| crystal | symmetry | method | result |
|---|---|---|---|
| Rb$_{2}$BaTa$_{2}$O$_{7}$ | #139 | r2SCAN | compression modulus 97 GPa |
| Sb$_{3}$(AsN$_{2}$)(N$_{3}$)$_{8}$ | #2 | r2SCAN+rVV10 | volume 15.0 Å^3/atom |
| Li$_{2}$NbF$_{6}$ | #162 | r2SCAN | shear modulus 32 GPa; elastic modulus 82 GPa |
| HfV2MoO10 | Pmn21 | r2SCAN+rVV10 | volume 16.7 Å^3/atom |